DFT results

formula	space group	method	result
monoclinic NaICl3	C2/m	r²SCAN+SOC	valence spin splitting 0.00 meV; valence spin splitting coefficient α 0.00 eV Å; conduction spin splitting 0.00 meV; conduction spin splitting coefficient α 0.00 eV Å
tetragonal GdMn2Ge2	I4/mmm	DFT-r2SCAN	mean Bader charge (Gd) 1.56 e; mean Bader charge (Mn) 0.42 e; mean Bader charge (Ge) -1.20 e
tetragonal BaPd2InSn	P4/nmm	DFT-r2SCAN	states at Fermi level with spin-orbit coupling 0.64 per eV per atom
tetragonal PdPt12Sn3	P4/mmm	DFT-r2SCAN	mean Bader charge (Pd) 0.16 e; mean Bader charge (Pt) -0.33 e; mean Bader charge (Sn) 1.26 e